{"formula": "substitutional B at the Σ5 (310)[001] symmetric tilt grain boundary in diamond-structure Si", "case": "charge -1, one solute atom per 0.94 nm²", "xc": "DFT-r2SCAN", "remark": "not checked against measurements; no finite-size charge correction", "segregation energy from a substitutional site in bulk Si (negative if bound) (most stable site) [eV]": -0.19}